compound  system  functional  remark  Bader charge on Cu in the ground state [e]  q_Bader(Cu) with the core hole (hole charge included) [e]
adsorbate-free Cu (111) facet  surface Cu atom (bonded to 9 Cu, and to Si and I of the adsorbate; 0.1 Å above the adsorbate-free surface's top heavy atom; one of 2 alike) beside intact adsorbed SiH2I2, coverage 1.14 × 10¹⁴ cm⁻²  r²SCAN on r²SCAN+rVV10 geometries  partly dissociated, with a bond stretched by over 18%; at best metastable, as a reacted form is lower  -0.01  0.51